According to transition-state theory on rev-vdW-DF2//r2SCAN+rVV10, the reaction MoOCl4 → MoCl4* + O* on (NH2 + H)/Si(100)-(2×1) (1 NH2 and 1 H per dimer, all NH2 on the same side of the row) (surface cell area 1.18 nm², p = 10 Pa) (remark: this method missed its lab check on sticking probabilities; an electron probably moves on adsorption; with estimated vibrations) has an Arrhenius activation energy of the reaction from the adsorbed state at 250 °C of 0.94 eV and a log10 of the rate constant from the adsorbed state in s⁻¹ at 250 °C of 4.8.

According to transition-state theory on r2SCAN+rVV10, the reaction RuCp2 → C10H9Ru* + H* (by C-H scission; RuCp2 = bis(cyclopentadienyl)ruthenium) on clean (0001) surface of cobalt (surface cell area 0.84 nm², p = 10 Pa) (remark: this method missed its lab check on sticking probabilities; a higher saddle may lie on the way; crowded by its periodic images; the adsorbed molecule has a nearly broken bond; with estimated vibrations) has an Arrhenius activation energy of the reaction from the adsorbed state at 250 °C of 0.81 eV, a lg(A/s⁻¹) for the forward reaction of the adsorbed reactant, T = 250 °C of 11.6 and a log10 of the rate constant from the adsorbed state in s⁻¹ at 250 °C of 3.8.

At the transition-state theory on r2SCAN+rVV10 level, the reaction Ru(chd)(CO)3 → Ru(chd)(CO)2* + CO* (Ru(chd)(CO)3 = tricarbonyl(1,3-cyclohexadiene)ruthenium) at a full inhibitor layer of 3-hexyne (bound by hexyne → C6H9* + ½ H2; 2.8 per nm²) on clean TiN(100) surface (surface cell area 1.78 nm², p = 10 Pa) (remark: not checked against measurements; from a constrained structure, not a true saddle; with estimated vibrations) shows an Arrhenius activation energy of the reaction from the adsorbed state at 250 °C of 1.27 eV, a lg(A/s⁻¹) for the forward reaction of the adsorbed reactant, T = 250 °C of 13.1, a log10 of the rate constant from the adsorbed state in s⁻¹ at 250 °C of 0.9, a lg(k_rev/s⁻¹), T = 250 °C of 11.6 and a log10 of the forward rate per site in s⁻¹ at 250 °C, ignoring the reverse reaction of -9.0.

At the transition-state theory on ωB97M-V//r2SCAN+rVV10 level, the reaction Mo(MeCp)(CO)2(NO) → Mo(MeCp)(CO)(NO)* + CO (Mo(MeCp)(CO)2(NO) = dicarbonyl(methylcyclopentadienyl)(nitrosyl)molybdenum) at a full inhibitor layer of (dimethylamino)trimethylsilane (bound by SiMe3(NMe2) + H* → SiC3H9* + C2H7N; 2.8 per nm²) on amorphous SiO2 film surface with an areal OH density of 4.1/nm² (surface cell area 1.45 nm², p = 10 Pa) (remark: not checked against measurements; one patch of a glass that a learned potential made; the slab has a lower form; with estimated vibrations) shows an Arrhenius activation energy of the reaction from the adsorbed state at 250 °C of 1.80 eV, a log10 of the rate constant from the adsorbed state in s⁻¹ at 250 °C of -5.4, a lg(k_rev/s⁻¹), T = 250 °C of 9.1 and a log10 of the reaction probability per impingement at T = 250 °C of -17.9.

According to transition-state theory on r2SCAN+rVV10, the reaction RuO4 → RuO3* + O* at a full inhibitor layer of 3-hexyne (bound by hexyne → C6H9* + ½ H2; 3.2 per nm²) on bare Ru(0001) (1.57 nm² cell, gas at 10 Pa) (remark: not checked against measurements; from a constrained structure, not a true saddle; the adsorbed precursor is ionized, so this holds only at about one per cell; the top may be a constrained point on the way into the layer; with estimated vibrations) has an Arrhenius activation energy of the reaction from the adsorbed state at 250 °C of 0.02 eV and a lg(A/s⁻¹) for the forward reaction of the adsorbed reactant, T = 250 °C of 11.2.

At the transition-state theory on optB88-vdW//r2SCAN+rVV10 level, the reaction MoCl5 → MoCl4* + Cl* at a full inhibitor layer of bis(dimethylamino)dimethylsilane (bound by SiMe2(NMe2)2 → SiC4H12N* + C2H6N*; 1.3 per nm²) on uncovered cubic TaN(100) in a distorted form (surface cell area 1.54 nm², p = 10 Pa) (remark: not checked against measurements; its electronic state is in doubt; the ideal slab's distortion is peculiar to this cell; with estimated vibrations) shows an Arrhenius activation energy of the reaction from the adsorbed state at 400 °C of 1.25 eV, a log10 of the rate constant from the adsorbed state in s⁻¹ at 400 °C of 3.9, a lg(k_rev/s⁻¹), T = 400 °C of 7.4 and a log10 of the forward rate per site in s⁻¹ at 400 °C, ignoring the reverse reaction of 3.7.

At the transition-state theory on rev-vdW-DF2//r2SCAN+rVV10 level, the reaction Ru(EtCp)2 → Ru(EtCp)* + EtCp* (Ru(EtCp)2 = bis(ethylcyclopentadienyl)ruthenium) at a full inhibitor layer of aniline (bound by aniline → aniline*; 1.3 per nm²) on clean (111) surface of iridium (surface cell area 1.59 nm², p = 10 Pa) (remark: not checked against measurements; from a constrained structure, not a true saddle; the top may be a constrained point on the way into the layer; with estimated vibrations) shows an Arrhenius activation energy of the reaction from the adsorbed state at 250 °C of 0.71 eV, a log10 of the rate constant from the adsorbed state in s⁻¹ at 250 °C of 5.9, a lg(k_rev/s⁻¹), T = 250 °C of 0.1 and a log10 of the forward rate per site in s⁻¹ at 250 °C, ignoring the reverse reaction of 1.5.

According to transition-state theory on rev-vdW-DF2//r2SCAN+rVV10, the reaction Hf(NO3)4 → Hf(NO3)3* + NO3* at a full inhibitor layer of (dimethylamino)trimethylsilane (bound by SiMe3(NMe2) + H* → SiC3H9* + C2H7N; 2.5 per nm²) on amorphous HfO2 film surface with an areal OH density of 6.7/nm² (surface cell area 1.19 nm², p = 10 Pa) (remark: not checked against measurements; from a constrained structure, not a true saddle; one patch of a glass that a learned potential made; the top may be a constrained point on the way into the layer; the top of the way in, as none of the reaction's own was located; with estimated vibrations) has an Arrhenius activation energy of the reaction from the adsorbed state at 250 °C of 0.80 eV, a log10 of the rate constant from the adsorbed state in s⁻¹ at 250 °C of 2.4, a lg(k_rev/s⁻¹), T = 250 °C of 6.2 and a log10 of the forward rate per site in s⁻¹ at 250 °C, ignoring the reverse reaction of -6.9.

At the transition-state theory on HSE06-D3(BJ)//r2SCAN+rVV10 level, the reaction Mo(NMe2)3* + H2 → MoH(NMe2)2* + HNMe2 on amorphous MoO3 with 4.1 OH per nm² (a model of molybdenum's native oxide), carrying the product of O-H* + Mo(NMe2)4 → O-Mo(NMe2)3* + HNMe2 (surface cell area 1.46 nm², p = 10 Pa) (remark: not checked against measurements; a spin crossing wasn't calculated; includes a rearrangement of the surface; its electronic state is in doubt; one patch of a glass that a learned potential made; the precursor's own reaction is doubtful) shows an Arrhenius activation energy of the reaction from the adsorbed state at 250 °C of 0.95 eV and a log10 of the rate constant from the adsorbed state in s⁻¹ at 250 °C of 3.2.

At the transition-state theory on r2SCAN+rVV10 level, the reaction Ru(tmm)(CO)3 → C7H5O3Ru* + H* (by C-H scission; Ru(tmm)(CO)3 = tricarbonyl(trimethylenemethane)ruthenium) on clean (111) surface of copper (surface cell area 0.88 nm², p = 10 Pa) (remark: this method missed its lab check on sticking probabilities; a lower, reacted state exists) shows an Arrhenius activation energy of the reaction from the adsorbed state at 250 °C of 0.50 eV, a lg(A/s⁻¹) for the forward reaction of the adsorbed reactant, T = 250 °C of 13.9, a log10 of the rate constant from the adsorbed state in s⁻¹ at 250 °C of 9.1, a lg(k_rev/s⁻¹), T = 250 °C of 8.8 and a log10 of the reaction probability per impingement at T = 250 °C of -2.8.

According to transition-state theory on optB88-vdW//r2SCAN+rVV10, the reaction Hf(NEtMe)4 → C12H31HfN4* + H* (by C-H scission; Hf(NEtMe)4 = tetrakis(ethylmethylamido)hafnium) at a full inhibitor layer of butanethiol (bound by BuSH → C4H9S* + ½ H2; 6.1 per nm²) on clean (110) surface of tungsten (surface cell area 1.48 nm², p = 10 Pa) (remark: not checked against measurements; from a constrained structure, not a true saddle; with estimated vibrations) has an Arrhenius activation energy of the reaction from the adsorbed state at 250 °C of 6.46 eV, a log10 of the rate constant from the adsorbed state in s⁻¹ at 250 °C of -52.8 and a log10 of the reaction probability per impingement at T = 250 °C of -66.6.

According to transition-state theory on r2SCAN+rVV10, the reaction O-H* + MoCl5 → O-MoCl4* + HCl at a full inhibitor layer of trimethoxy(propyl)silane (bound by Si(nPr)(OMe)3 + H* → SiC5H13O2* + CH4O; 1.6 per nm²), less one molecule per cell, on amorphous Ta2O5 with 4.7 OH per nm² (1.27 nm² cell, gas at 10 Pa) (remark: not checked against measurements; one patch of a glass that a learned potential made; the slab has a lower form; with estimated vibrations) has an Arrhenius activation energy of the reaction from the adsorbed state at 400 °C of 0.50 eV, a lg(A/s⁻¹) for the forward reaction of the adsorbed reactant, T = 400 °C of 13.2, a log10 of the rate constant from the adsorbed state in s⁻¹ at 400 °C of 9.5, a lg(k_rev/s⁻¹), T = 400 °C of 9.4 and a log10 of the reaction probability per impingement at T = 400 °C of 0.0.

At the transition-state theory on optB88-vdW//r2SCAN+rVV10 level, the reaction C4H10O3P* + H2O → BuPO3H2 + OH* at a full inhibitor layer of butylphosphonic acid (bound by BuPO3H2 + OH* → PC4H10O3* + H2O; 1.4 per nm²) on model native oxide of W: a-WO3, 4.1 OH nm⁻² (surface cell area 1.46 nm², p = 10 Pa) (remark: r2SCAN+rVV10 missed its lab check on layers' densities and losses; an approximate top, which may be no true saddle; an unconfirmed saddle; one patch of a glass that a learned potential made; with estimated vibrations) shows an Arrhenius activation energy of the reaction from the adsorbed state at 250 °C of 2.01 eV, a log10 of the rate constant from the adsorbed state in s⁻¹ at 250 °C of -4.1, a lg(k_rev/s⁻¹), T = 250 °C of 0.6 and a log10 of the reaction probability per impingement at T = 250 °C of -15.3.

At the transition-state theory on r2SCAN+rVV10 level, the reaction MoCl5 → MoCl4* + Cl* at a full inhibitor layer of pyridine (bound by pyridine → C5H4N* + ½ H2; 4.2 per nm²), less one molecule per cell, on clean (111) surface of platinum (surface cell area 1.67 nm², p = 10 Pa) (remark: not checked against measurements; an unconfirmed saddle; the inhibitors move aside, over an unknown barrier; with estimated vibrations) shows an Arrhenius activation energy of the reaction from the adsorbed state at 400 °C of 0.17 eV, a lg(A/s⁻¹) for the forward reaction of the adsorbed reactant, T = 400 °C of 13.2, a log10 of the rate constant from the adsorbed state in s⁻¹ at 400 °C of 12.0, a lg(k_rev/s⁻¹), T = 400 °C of 12.2 and a log10 of the forward rate per site in s⁻¹ at 400 °C, ignoring the reverse reaction of 4.1.

At the transition-state theory on optB88-vdW//r2SCAN+rVV10 level, the reaction [C4H9S]* + MoO2Cl2 → Cl* + [C4H9S]MoO2Cl at a full inhibitor layer of butanethiol (bound by BuSH + OH* → C4H9S* + H2O; 5.8 per nm²), less one molecule per cell, on hydroxylated (0001) surface of hexagonal La2O3 with 10.0 OH groups per nm² (surface cell area 1.20 nm², p = 10 Pa) (remark: not checked against measurements; from a constrained structure, not a true saddle; other bonds change too; the products lie above the transition state; the slab has a lower form; the surface has many forms, and lower ones may exist; with estimated vibrations) shows an Arrhenius activation energy of the reaction from the adsorbed state at 400 °C of 0.15 eV, a log10 of the rate constant from the adsorbed state in s⁻¹ at 400 °C of 10.1 and a log10 of the reaction probability per impingement at T = 400 °C of -2.1.

According to transition-state theory on HSE06-D3(BJ)//r2SCAN+rVV10, the reaction SiCl4 → SiCl3* + Cl* on pristine Si0.5Ge0.5(100) with tilted dimers in a p(2×2) arrangement (surface cell area 1.22 nm², p = 10 Pa) (remark: r2SCAN+rVV10 missed its lab check on sticking probabilities; a lower path may exist; one random arrangement of the alloy; the saddle covers only part of the step) has an Arrhenius activation energy of the reaction from the adsorbed state at 250 °C of 0.43 eV.

According to transition-state theory on optB88-vdW//r2SCAN+rVV10, the reaction Ru(EtCp)2 → C14H17Ru* + H* (by C-H scission, and then H2O leaves to the gas; Ru(EtCp)2 = bis(ethylcyclopentadienyl)ruthenium) at a full inhibitor layer of 3-hexyne (bound by hexyne + H* → C6H11*; 2.8 per nm²), less one molecule per cell, on wurtzite CoO(0001) with 5.7 bridging OH per nm² (a model of cobalt's native oxide) (1.40 nm² cell, gas at 10 Pa) (remark: not checked against measurements; this method nearly closes the oxide's gap; with estimated vibrations) has an Arrhenius activation energy of the reaction from the adsorbed state at 250 °C of 1.33 eV, a log10 of the rate constant from the adsorbed state in s⁻¹ at 250 °C of -0.7, a lg(k_rev/s⁻¹), T = 250 °C of 9.3, an Ea,des of the gaseous product at 250 °C (Arrhenius) of 0.87 eV, a log10 of the rate coefficient for desorption of the gaseous product in s⁻¹ at 250 °C of 8.8 and a log10 of the reaction probability per impingement at T = 250 °C of -9.4.

At the transition-state theory on rev-vdW-DF2//r2SCAN+rVV10 level, the reaction Mo(CO)6 → Mo(CO)5* + CO* at a full inhibitor layer of 3-hexyne (bound by hexyne → C6H9* + ½ H2; 3.3 per nm²) on clean (110) surface of molybdenum (surface cell area 1.54 nm², p = 10 Pa) (remark: not checked against measurements; an unconfirmed saddle; with estimated vibrations) shows an Arrhenius activation energy of the reaction from the adsorbed state at 250 °C of 1.86 eV, a log10 of the rate constant from the adsorbed state in s⁻¹ at 250 °C of -8.9, a lg(k_rev/s⁻¹), T = 250 °C of -9.2 and a log10 of the reaction probability per impingement at T = 250 °C of -22.7.

According to transition-state theory on HSE06-D3(BJ)//r2SCAN+rVV10, the reaction N-H* + NiCp2 → N-Ni(C5H5)* + CpH (NiCp2 = bis(cyclopentadienyl)nickel) on amorphous Si3N4 with 4.3 NH2 and 4.3 NH per nm² (1.16 nm² cell, gas at 10 Pa) (remark: r2SCAN+rVV10 missed its lab check on sticking probabilities; a lower path may exist; a spin crossing wasn't calculated; its edge-sharing tetrahedra may be unusually reactive; one patch of a glass that a learned potential made; the slab has a lower form) has an Arrhenius activation energy of the reaction from the adsorbed state at 250 °C of 1.65 eV, a log10 of the rate constant from the adsorbed state in s⁻¹ at 250 °C of -5.8, a lg(k_rev/s⁻¹), T = 250 °C of 7.9 and a log10 of the reaction probability per impingement at T = 250 °C of -15.7.